Simulation summary

According to HSE06 on r2SCAN geometries, an O atom (bonded to 1 In and 2 Ga at 1.86 to 2.21 Å) in amorphous InGaZnO4 (a-InGaZnO4) (defect-free, quenched sample 1) (remark: such values missed their lab check; a learned potential made the glass) has a quadrupole coupling C_Q of ¹⁷O of 5.03 MHz.